{"compound": "gas-phase reaction AlCl3(OH2) → AlCl3 + H2O", "method": "PBE0-D3(BJ)", "Al-L bond length in the reactant (L = leaving ligand, bound through O) [angstrom]": 1.946, "sum of Wiberg-Mayer bond orders to the leaving ligand": 0.34, "relaxed force constant of the breaking bond [N/m]": 120, "Bader charge of the leaving ligand in the reactant [e]": 0.01, "vertical bond dissociation energy, electronic energy only [kJ mol⁻¹]": 142}
{"compound": "gas-phase reaction Al(OH)2 → Al(OH) + OH", "method": "PBE0-D3(BJ)", "Al-L bond length in the reactant (L = leaving ligand, bound through O) [angstrom]": 1.698, "sum of Wiberg-Mayer bond orders to the leaving ligand": 0.86, "relaxed force constant of the breaking bond [N/m]": 381, "Bader charge of the leaving ligand in the reactant [e]": -0.85, "vertical bond dissociation energy, electronic energy only [kJ mol⁻¹]": 347}
{"compound": "gas-phase reaction AlMe2Cl(thf) → AlMe2Cl + THF", "system": "thf: tetrahydrofuran", "method": "PBE0-D3(BJ)", "Al-L bond length in the reactant (L = leaving ligand, bound through O) [angstrom]": 1.950, "sum of Wiberg-Mayer bond orders to the leaving ligand": 0.36, "relaxed force constant of the breaking bond [N/m]": 114, "Bader charge of the leaving ligand in the reactant [e]": 0.00, "vertical bond dissociation energy, electronic energy only [kJ mol⁻¹]": 147}
{"compound": "gas-phase reaction AlCl(OH)2 → AlCl(OH) + OH", "method": "PBE0-D3(BJ)", "Al-L bond length in the reactant (L = leaving ligand, bound through O) [angstrom]": 1.683, "sum of Wiberg-Mayer bond orders to the leaving ligand": 0.80, "relaxed force constant of the breaking bond [N/m]": 421, "Bader charge of the leaving ligand in the reactant [e]": -0.84, "vertical bond dissociation energy, electronic energy only [kJ mol⁻¹]": 521}
{"compound": "gas-phase reaction AlH2(OH) → AlH2 + OH", "method": "PBE0-D3(BJ)", "Al-L bond length in the reactant (L = leaving ligand, bound through O) [angstrom]": 1.696, "sum of Wiberg-Mayer bond orders to the leaving ligand": 0.84, "relaxed force constant of the breaking bond [N/m]": 401, "Bader charge of the leaving ligand in the reactant [e]": -0.85, "vertical bond dissociation energy, electronic energy only [kJ mol⁻¹]": 535}
{"compound": "the gas-phase reaction AlMe2(OH) → AlMe2 + OH", "method": "PBE0-D3(BJ)", "Al-L bond length in the reactant (L = leaving ligand, bound through O) [angstrom]": 1.705, "sum of Wiberg-Mayer bond orders to the leaving ligand": 0.83, "relaxed force constant of the breaking bond [N/m]": 384, "Bader charge of the leaving ligand in the reactant [e]": -0.85, "vertical bond dissociation energy, electronic energy only [kJ mol⁻¹]": 538}